Relaxed structures from a DFT study of Si on P's site at the Ga core of the Lomer edge dislocation in GaP (F-43m)

They can include metastable forms and reference structures, such as a clean host or a free molecule. Learned potentials proposed many of the starting structures, and made any amorphous part.

The defect in the dipole's cell (Ga280P279Si, charge +1), relaxed in r2SCAN:
560
Lattice="19.1433 -19.3605 -1.9294 19.1434 19.3605 1.9258 0 0 15.4207" pbc="T T T"
Ga 19.174 -17.299 -0.001
P 17.368 -15.869 -0.002
P 21.19 -15.916 -0.002
Ga 19.661 -11.774 -0.002
Ga 23.496 -11.799 -0.002
Ga 15.913 -11.676 -0.002
Ga 12.149 -11.514 -0.002
P 21.595 -10.388 -0.003
P 25.489 -10.444 -0.002
P 10.207 -10.263 -0.001
P 14.08 -10.268 -0.002
P 17.824 -10.342 -0.002
Ga 8.28 -6.452 -0.001
Ga 12.145 -6.447 -0.001
Ga 15.89 -6.326 -0.002
Ga 19.597 -6.225 -0.002
Ga 23.448 -6.203 -0.003
Ga 27.377 -6.118 -0.003
Ga 31.322 -6.12 -0.003
P 10.208 -5.216 -0.001
P 6.465 -5.031 -0.001
P 13.967 -5.041 -0.001
P 17.662 -4.844 -0.002
P 21.466 -4.824 -0.002
P 25.352 -4.765 -0.003
P 33.349 -4.766 -0.003
P 29.35 -4.65 -0.003
Ga 8.478 -1.402 -0.001
Ga 11.907 -1.425 0
Ga 5.268 -0.799 -0.001
Ga 15.024 -0.8 -0.002
Ga 1.462 -0.715 0
Ga 18.919 -0.709 -0.002
Ga 22.819 -0.667 -0.003
Ga 35.872 -0.669 -0.004
Ga 26.776 -0.574 -0.003
Ga 31.92 -0.574 -0.003
P 18.792 -18.645 1.926
Ga 17.586 -14.509 1.926
Ga 21.4 -14.549 1.927
P 23.407 -13.196 1.925
P 19.545 -13.141 1.925
P 15.837 -12.999 1.926
Ga 10.209 -8.978 1.927
Ga 14.078 -8.981 1.928
Ga 17.832 -9.005 1.926
Ga 21.602 -8.998 1.925
Ga 25.483 -9.013 1.925
Ga 29.35 -9.021 1.925
P 8.269 -7.722 1.932
P 12.146 -7.72 1.931
P 15.954 -7.636 1.928
P 19.693 -7.593 1.925
P 23.528 -7.606 1.925
P 27.416 -7.554 1.925
Ga 10.218 -3.964 1.92
Ga 13.899 -3.765 1.949
Ga 6.551 -3.741 1.935
Ga 17.471 -3.493 1.931
Ga 21.281 -3.449 1.924
Ga 25.219 -3.367 1.924
Ga 33.48 -3.37 1.924
Ga 29.349 -3.219 1.924
P 4.924 -2.127 1.937
P 15.506 -2.135 1.925
P 19.278 -2.062 1.924
P 23.138 -2.029 1.925
P 35.562 -2.03 1.924
P 27.149 -1.924 1.924
P 31.551 -1.925 1.924
Ga 3.897 2.027 1.937
Ga 16.502 2.018 1.925
Ga 20.377 2.06 1.924
Ga 24.167 2.118 1.925
Ga 34.529 2.118 1.924
Ga 27.698 2.575 1.925
Ga 30.999 2.572 1.924
P 6.002 3.342 1.928
P 14.406 3.351 1.947
P 18.358 3.438 1.923
P 22.184 3.49 1.925
P 25.753 3.769 1.925
P 32.944 3.768 1.924
P 29.349 4.119 1.924
Ga 8.266 7.438 1.929
Ga 12.142 7.428 1.927
Ga 16.061 7.559 1.925
Ga 19.897 7.587 1.925
Ga 23.644 7.684 1.925
Ga 27.409 7.847 1.925
P 10.206 8.896 1.927
P 14.065 8.911 1.926
P 17.963 8.974 1.925
P 21.736 9.023 1.925
P 25.477 9.092 1.925
Ga 23.679 13.043 1.925
Ga 19.963 13.137 1.925
Ga 16.108 13.155 1.926
P 18.092 14.536 1.926
P 21.903 14.521 1.925
P 8.483 -2.472 2.002
P 11.971 -2.521 2.002
Ga 7.901 1.885 1.974
Ga 12.511 1.873 1.981
P 10.186 3.047 1.957
Ga 19.174 -17.299 3.854
P 17.368 -15.869 3.853
P 21.189 -15.918 3.853
Ga 19.661 -11.774 3.853
Ga 23.496 -11.798 3.854
Ga 15.913 -11.677 3.854
Ga 12.148 -11.514 3.854
P 21.594 -10.387 3.853
P 25.487 -10.44 3.855
P 10.207 -10.263 3.855
P 14.08 -10.269 3.856
P 17.824 -10.342 3.854
Ga 8.29 -6.438 3.862
Ga 12.128 -6.434 3.86
Ga 15.893 -6.331 3.862
Ga 19.6 -6.227 3.854
Ga 23.448 -6.201 3.852
Ga 27.377 -6.117 3.852
Ga 31.323 -6.118 3.852
P 10.204 -5.187 3.872
P 13.969 -5.054 3.876
P 6.464 -5.032 3.865
P 17.664 -4.849 3.857
P 21.467 -4.823 3.852
P 25.353 -4.764 3.852
P 33.349 -4.766 3.852
P 29.351 -4.649 3.852
Ga 11.445 -1.165 3.881
Ga 9.027 -1.14 3.901
Ga 5.327 -0.779 3.866
Ga 15.1 -0.793 3.855
Ga 1.471 -0.71 3.857
Ga 18.942 -0.713 3.852
Ga 22.826 -0.667 3.852
Ga 35.873 -0.668 3.852
Ga 26.778 -0.574 3.852
Ga 31.921 -0.574 3.852
P 7.431 0.529 3.863
P 13.002 0.533 3.877
P 3.526 0.673 3.856
P 16.893 0.672 3.852
P 20.765 0.715 3.852
P 24.653 0.786 3.852
P 34.048 0.786 3.851
P 28.229 1.295 3.852
P 30.469 1.293 3.852
Ga 10.19 4.501 3.875
Ga 6.156 4.732 3.86
Ga 14.267 4.736 3.86
Ga 18.155 4.809 3.851
Ga 21.969 4.85 3.852
Ga 25.655 5.089 3.852
Ga 33.043 5.088 3.852
Ga 29.35 5.364 3.852
P 8.237 6.002 3.864
P 12.165 5.989 3.86
P 16.155 6.174 3.86
P 20.011 6.22 3.852
P 23.718 6.362 3.852
P 27.416 6.568 3.852
P 31.284 6.568 3.852
Ga 14.073 10.343 3.853
Ga 17.958 10.364 3.853
Ga 21.73 10.361 3.852
Ga 25.482 10.378 3.855
P 23.612 11.733 3.853
P 12.141 11.806 3.854
P 16.029 11.753 3.854
P 19.869 11.772 3.853
Ga 18.274 15.909 3.854
Ga 22.088 15.872 3.856
P 20.279 17.299 3.854
P 18.792 -18.645 5.781
Ga 21.402 -14.55 5.78
Ga 17.587 -14.51 5.781
P 23.409 -13.197 5.78
P 19.546 -13.142 5.78
P 15.838 -13 5.781
Ga 10.208 -8.976 5.784
Ga 14.074 -8.978 5.783
Ga 17.833 -9.007 5.784
Ga 21.602 -8.998 5.781
Ga 25.481 -9.008 5.78
Ga 29.35 -9.017 5.78
P 8.27 -7.718 5.789
P 12.143 -7.718 5.787
P 15.954 -7.639 5.788
P 19.693 -7.594 5.782
P 23.527 -7.603 5.78
P 27.416 -7.552 5.78
Ga 10.212 -3.884 5.788
Ga 6.577 -3.709 5.786
Ga 13.853 -3.72 5.787
Ga 17.472 -3.488 5.781
Ga 21.284 -3.45 5.78
Ga 25.221 -3.368 5.78
Ga 33.48 -3.369 5.78
Ga 29.35 -3.219 5.78
P 8.459 -2.428 5.785
P 11.971 -2.44 5.786
P 4.921 -2.123 5.785
P 15.504 -2.131 5.782
P 19.283 -2.063 5.78
P 23.141 -2.029 5.78
P 35.561 -2.03 5.779
P 27.15 -1.924 5.78
P 31.551 -1.925 5.779
Ga 12.562 1.839 5.797
Ga 7.876 1.858 5.793
Ga 3.893 2.022 5.785
Ga 16.525 2.017 5.781
Ga 20.384 2.06 5.78
Ga 24.171 2.117 5.78
Ga 34.53 2.118 5.779
Ga 27.699 2.574 5.779
Ga 31 2.572 5.779
P 10.206 3.005 5.784
P 5.996 3.339 5.783
P 14.423 3.342 5.783
P 18.37 3.444 5.781
P 22.189 3.491 5.78
P 25.755 3.769 5.78
P 32.944 3.768 5.779
P 29.35 4.119 5.779
Ga 8.263 7.442 5.788
Ga 12.145 7.434 5.784
Ga 16.066 7.567 5.784
Ga 19.899 7.588 5.78
Ga 23.644 7.684 5.781
Ga 27.41 7.847 5.78
P 10.207 8.899 5.784
P 14.067 8.915 5.783
P 17.968 8.98 5.783
P 21.737 9.024 5.78
P 25.477 9.092 5.783
Ga 23.681 13.045 5.781
Ga 19.964 13.139 5.781
Ga 16.109 13.156 5.781
P 18.092 14.537 5.781
P 21.903 14.521 5.783
Ga 19.174 -17.299 7.708
P 17.368 -15.869 7.708
P 21.189 -15.918 7.708
Ga 19.663 -11.776 7.708
Ga 23.496 -11.798 7.707
Ga 15.913 -11.678 7.709
Ga 12.148 -11.515 7.709
P 21.595 -10.388 7.708
P 25.487 -10.44 7.705
P 10.206 -10.266 7.709
P 14.079 -10.271 7.709
P 17.825 -10.346 7.709
Ga 8.295 -6.421 7.709
Ga 12.125 -6.421 7.709
Ga 15.88 -6.317 7.709
Ga 19.597 -6.225 7.708
Ga 23.448 -6.202 7.708
Ga 27.377 -6.117 7.708
Ga 31.323 -6.118 7.707
P 10.209 -5.169 7.709
P 6.465 -5.022 7.71
P 13.96 -5.033 7.709
P 17.661 -4.844 7.708
P 21.467 -4.824 7.708
P 25.353 -4.764 7.708
P 33.349 -4.765 7.707
P 29.351 -4.649 7.707
Ga 9.009 -1.177 7.709
Ga 11.431 -1.188 7.709
Ga 5.331 -0.779 7.71
Ga 15.099 -0.79 7.708
Ga 1.472 -0.71 7.71
Ga 18.945 -0.713 7.708
Ga 22.827 -0.668 7.708
Ga 35.873 -0.668 7.707
Ga 26.779 -0.574 7.707
Ga 31.921 -0.574 7.707
P 7.435 0.523 7.709
P 12.996 0.516 7.709
P 3.525 0.672 7.71
P 16.895 0.671 7.708
P 20.767 0.715 7.708
P 24.654 0.786 7.708
P 34.048 0.786 7.706
P 28.229 1.295 7.707
P 30.47 1.293 7.707
Ga 10.206 4.474 7.709
Ga 6.157 4.729 7.709
Ga 14.262 4.726 7.709
Ga 18.158 4.811 7.708
Ga 21.97 4.85 7.708
Ga 25.656 5.089 7.707
Ga 33.044 5.088 7.707
Ga 29.35 5.363 7.707
P 8.247 5.989 7.709
P 12.167 5.984 7.709
P 16.151 6.168 7.709
P 20.013 6.222 7.708
P 23.718 6.362 7.708
P 27.416 6.567 7.707
P 31.284 6.566 7.707
Ga 14.074 10.347 7.709
Ga 17.962 10.369 7.709
Ga 21.732 10.362 7.708
Ga 25.484 10.382 7.71
P 23.612 11.734 7.71
P 12.142 11.808 7.709
P 16.031 11.755 7.709
P 19.872 11.775 7.709
Ga 18.274 15.911 7.709
Ga 22.093 15.88 7.71
P 20.277 17.3 7.709
P 18.792 -18.645 9.636
Ga 17.587 -14.51 9.635
Ga 21.401 -14.549 9.634
P 23.407 -13.196 9.635
P 19.546 -13.142 9.636
P 15.838 -13 9.636
Ga 10.208 -8.976 9.634
Ga 14.074 -8.978 9.634
Ga 17.833 -9.007 9.634
Ga 21.603 -8.998 9.635
Ga 25.483 -9.012 9.634
Ga 29.35 -9.02 9.634
P 8.27 -7.718 9.63
P 12.143 -7.718 9.631
P 15.954 -7.639 9.63
P 19.693 -7.594 9.635
P 23.529 -7.606 9.635
P 27.416 -7.553 9.635
Ga 10.212 -3.884 9.631
Ga 6.578 -3.708 9.633
Ga 13.853 -3.721 9.631
Ga 17.472 -3.488 9.635
Ga 21.284 -3.45 9.636
Ga 25.221 -3.368 9.635
Ga 33.48 -3.369 9.635
Ga 29.349 -3.219 9.635
P 8.459 -2.427 9.633
P 11.971 -2.44 9.633
P 4.922 -2.123 9.635
P 15.504 -2.131 9.635
P 19.283 -2.063 9.637
P 23.141 -2.029 9.636
P 35.561 -2.03 9.634
P 27.15 -1.924 9.635
P 31.551 -1.925 9.635
Ga 12.562 1.84 9.621
Ga 7.875 1.858 9.625
Ga 3.893 2.022 9.634
Ga 16.525 2.017 9.636
Ga 20.384 2.06 9.636
Ga 24.171 2.118 9.636
Ga 34.53 2.118 9.634
Ga 27.699 2.574 9.635
Ga 31 2.572 9.635
P 10.206 3.005 9.633
P 5.996 3.34 9.636
P 14.423 3.342 9.634
P 18.37 3.444 9.636
P 22.189 3.491 9.636
P 25.755 3.769 9.635
P 32.944 3.768 9.635
P 29.35 4.119 9.635
Ga 8.264 7.442 9.63
Ga 12.145 7.434 9.634
Ga 16.066 7.567 9.633
Ga 19.898 7.589 9.637
Ga 23.643 7.683 9.636
Ga 27.409 7.846 9.635
P 10.207 8.899 9.634
P 14.067 8.916 9.635
P 17.968 8.98 9.635
P 21.737 9.024 9.636
P 25.476 9.09 9.636
Ga 19.966 13.141 9.637
Ga 23.687 13.052 9.636
Ga 16.109 13.157 9.637
P 18.093 14.537 9.636
P 21.904 14.523 9.636
P 10.205 -5.187 11.546
P 13.969 -5.054 11.543
Ga 11.445 -1.166 11.538
Ga 9.027 -1.139 11.517
P 13.002 0.533 11.541
Ga 10.191 4.501 11.543
Ga 19.174 -17.299 11.562
P 17.369 -15.869 11.563
P 21.191 -15.917 11.563
Ga 19.661 -11.774 11.563
Ga 23.496 -11.799 11.563
Ga 15.913 -11.677 11.563
Ga 12.148 -11.514 11.563
P 21.595 -10.388 11.563
P 25.489 -10.443 11.562
P 10.207 -10.263 11.563
P 14.08 -10.269 11.562
P 17.824 -10.342 11.563
Ga 8.29 -6.438 11.557
Ga 12.128 -6.434 11.558
Ga 15.893 -6.331 11.556
Ga 19.6 -6.227 11.562
Ga 23.449 -6.203 11.563
Ga 27.377 -6.118 11.563
Ga 31.322 -6.119 11.562
P 6.464 -5.032 11.553
P 17.664 -4.849 11.56
P 21.467 -4.824 11.564
P 25.353 -4.765 11.563
P 33.349 -4.766 11.562
P 29.351 -4.65 11.562
Ga 5.327 -0.779 11.554
Ga 15.1 -0.793 11.562
Ga 1.471 -0.71 11.563
Ga 18.942 -0.712 11.565
Ga 22.826 -0.667 11.563
Ga 35.873 -0.668 11.562
Ga 26.778 -0.574 11.563
Ga 31.921 -0.574 11.562
P 7.431 0.53 11.556
P 3.525 0.673 11.564
P 16.892 0.672 11.565
P 20.765 0.715 11.564
P 24.653 0.786 11.564
P 34.048 0.786 11.562
P 28.229 1.295 11.563
P 30.469 1.293 11.563
Ga 6.156 4.732 11.559
Ga 14.267 4.737 11.557
Ga 18.155 4.809 11.566
Ga 21.969 4.849 11.564
Ga 25.655 5.088 11.563
Ga 33.044 5.088 11.563
Ga 29.35 5.363 11.563
P 8.237 6.002 11.555
P 12.166 5.99 11.558
P 16.155 6.174 11.558
P 20.011 6.22 11.565
P 23.717 6.361 11.563
P 27.415 6.567 11.563
P 31.284 6.566 11.563
Ga 14.073 10.343 11.564
Ga 17.958 10.364 11.565
Ga 21.732 10.363 11.563
Ga 25.484 10.382 11.561
P 23.612 11.735 11.561
P 12.142 11.806 11.564
P 16.029 11.753 11.564
P 19.869 11.772 11.563
Ga 18.274 15.911 11.564
Ga 22.093 15.881 11.562
P 20.277 17.3 11.563
P 8.484 -2.471 13.416
P 11.97 -2.52 13.418
Ga 7.901 1.885 13.444
Ga 12.511 1.874 13.437
P 18.79 -18.643 13.491
Ga 17.587 -14.509 13.491
Ga 21.402 -14.549 13.491
P 23.409 -13.197 13.49
P 19.546 -13.141 13.491
P 15.838 -12.999 13.491
Ga 10.209 -8.978 13.491
Ga 14.078 -8.981 13.489
Ga 17.832 -9.005 13.491
Ga 21.602 -8.998 13.49
Ga 25.483 -9.013 13.49
Ga 29.35 -9.021 13.49
P 8.269 -7.722 13.486
P 12.146 -7.72 13.487
P 15.954 -7.636 13.489
P 19.693 -7.593 13.491
P 23.529 -7.606 13.49
P 27.416 -7.554 13.49
Ga 10.218 -3.964 13.498
Ga 13.899 -3.764 13.47
Ga 6.552 -3.741 13.484
Ga 17.471 -3.492 13.485
Ga 21.281 -3.449 13.491
Ga 25.219 -3.368 13.49
Ga 33.48 -3.37 13.49
Ga 29.349 -3.219 13.49
P 4.924 -2.127 13.483
P 15.506 -2.134 13.492
P 19.278 -2.062 13.493
P 23.138 -2.029 13.491
P 35.562 -2.03 13.489
P 27.149 -1.924 13.49
P 31.551 -1.925 13.49
Ga 3.898 2.026 13.483
Ga 16.502 2.018 13.492
Ga 20.376 2.06 13.492
Ga 24.167 2.118 13.491
Ga 34.53 2.118 13.489
Ga 27.698 2.574 13.49
Ga 30.999 2.572 13.49
P 10.186 3.048 13.461
P 6.002 3.342 13.49
P 14.406 3.352 13.47
P 18.358 3.438 13.493
P 22.184 3.49 13.492
P 25.753 3.768 13.491
P 32.944 3.768 13.49
P 29.349 4.119 13.49
Ga 8.266 7.438 13.489
Ga 12.142 7.428 13.49
Ga 16.061 7.559 13.493
Ga 19.897 7.588 13.492
Ga 23.643 7.684 13.49
Ga 27.41 7.847 13.49
P 10.206 8.896 13.491
P 14.065 8.911 13.491
P 17.963 8.975 13.492
P 21.736 9.023 13.491
P 25.477 9.092 13.488
Ga 23.681 13.045 13.49
Ga 19.963 13.138 13.491
Ga 16.108 13.155 13.492
P 18.092 14.536 13.491
P 21.902 14.52 13.488
P 7.43 0.596 15.42
Si 12.855 0.634 15.419
P 3.513 0.688 15.42
P 16.848 0.656 15.419
P 20.751 0.712 15.418
P 24.648 0.785 15.418
P 34.047 0.786 15.417
P 28.227 1.295 15.418
P 30.468 1.293 15.418
Ga 10.195 4.485 15.419
Ga 6.16 4.731 15.42
Ga 14.252 4.711 15.419
Ga 18.151 4.809 15.419
Ga 21.967 4.85 15.418
Ga 25.654 5.089 15.418
Ga 33.044 5.089 15.417
Ga 29.35 5.364 15.418
P 8.242 5.995 15.42
P 12.162 5.982 15.419
P 16.142 6.16 15.419
P 20.008 6.22 15.419
P 23.716 6.362 15.418
P 27.415 6.568 15.418
P 31.284 6.568 15.417
Ga 14.072 10.342 15.419
Ga 17.958 10.363 15.419
Ga 21.73 10.361 15.418
Ga 25.482 10.378 15.416
P 23.612 11.733 15.418
P 12.141 11.805 15.419
P 16.029 11.752 15.419
P 19.869 11.771 15.418
Ga 18.273 15.909 15.418
Ga 22.088 15.871 15.415
P 20.279 17.299 15.417
